Computed values

Formula; Case; Functional; Remark; Reverse reaction barrier with respect to separately adsorbed products [eV]
CH3CH2I* dissociation to CH3CHI* + H* on I/Ir(111) with 4.8 I atoms/nm²; surface cell area 1.03 nm²; rev-vdW-DF2; "this method missed its lab check on clean surfaces' barriers; an adsorbed state may be short-lived"; 0.83